* inverse spinel zinc orthostannate [Imma]: r²SCAN+rVV10 volume 11.5 Å³ per atom
* RuO3 (ruthenium trioxide) [P6_322]: r2SCAN meta-GGA net magnetic moment 0.00 μB per atom
* MgHg2Se2S [Cmc2_1]: derived from HSE06, and from the study of doping limits (r²SCAN+rVV10, against HSE06's band edges) span between the two doping limits 1.52 eV
* LiPdCu [P3m1]: r2SCAN meta-GGA net magnetic moment 0.00 μB per atom
* CaHI (calcium hydride iodide) [P4/nmm]: HSE06 hybrid DFT calculated least direct gap 4.52 eV, calculated band gap with spin-orbit coupling 3.91 eV
* Ni2SiO4 (nickel orthosilicate) [Fd-3m], (311) surface: r²SCAN+U+rVV10 surface energy 2.22 J/m²
* Heusler Ni2NbGa, (311) surface, spin-unpolarized: DFT (PBEsol) work function 4.52 eV
* La3Ni2Si2N3 [I4/mmm]: DFT (PBEsol) volume 15.6 Å³ per atom
* Fe3Pd4 [C2/m], (112) surface: r2SCAN meta-GGA surface energy 1.69 J/m²
* Ho4O4S3 [Amm2]: r²SCAN+rVV10 (remark: 4f moments left out) net magnetic moment 0.00 μB per atom
* Sm2O3 [C2/m]: G0W0 with the Bethe-Salpeter equation (from r²SCAN) (remark: 4f levels left out) energy of the lowest direct exciton by G0W0 and the Bethe-Salpeter equation 5.39 eV, calculated binding energy of the exciton that the optical gap counts 0.64 eV
* brannerite-type CdV2O6 [C2/m]: r²SCAN+rVV10 depth of the self-trapped hole's level 0.64 eV, hole self-trapping energy 0.079 eV